1. Hf2IrSi2 (space group C2/m, no. 12), pressure: 6 GPa: r2SCAN meta-GGA cell volume per atom 15.9 A^3/atom
2. C12H12F12 (space group P-1, no. 2): SevenNet-l3i5 (machine-learned potential) (remark: doubtful: it includes the strain energy of another functional's geometry) formation energy from the elements -0.87 eV atom⁻¹
3. VNi3 (space group P63/mmc, no. 194): PBEsol+DMFT calculated band gap 0.00 eV
4. GaBiTe (space group Pnma, no. 62): PET-OMat-S (machine-learned potential) (remark: doubtful: it relaxed to a cell whose proportions differ from the given one's by over 8%) lowest optical phonon frequency at Γ (imaginary shown as negative) 23.37 cm⁻¹
5. Hf2W2C3 (space group C2/m): r2SCAN meta-GGA formation energy from the elements -0.65 eV atom⁻¹
6. La2SnN2Se2 (space group I4/mmm): DFT (PBEsol) (remark: without LO-TO splitting) highest optical phonon frequency at Γ 672 cm⁻¹
7. manganese hexafluorotitanate (MnTiF6) (space group R-3, no. 148): r2SCAN meta-GGA magnetic moment per atom 0.62 μB/atom
8. YRu (space group Pm-3m, no. 221), -2.25% uniaxial strain parallel to [111]: M11-L electronic density of states near the Fermi level (within about 0.2 eV) 0.580 states/eV per atom, mean magnitude of the group velocity on the Fermi surface 7.688 10⁵ m/s
9. CrCuPd6 (space group P4/mmm): HSE06 hybrid DFT (remark: not the ground state) formation energy from the elements -0.17 eV atom⁻¹
10. Ti4CdSiC2 (space group P-6m2, no. 187): r2SCAN meta-GGA cell volume per atom 13.9 A^3/atom
11. TlSnGaF6 (space group P3, no. 143): r2SCAN+rVV10 calculated band gap 4.62 eV
12. antiperovskite Ca3SnO (space group Pm-3m, no. 221), under biaxial strain of +1.5% in the (110) plane, other dimensions fixed: DFT (PBEsol) strain energy 4.111 meV/atom, average in-plane stress (tensile positive) 2.136 GPa